PbBi2Te4, sheet, two layers, parallel, Te over Te; LDA; conduction band minimum below the vacuum level 4.69 eV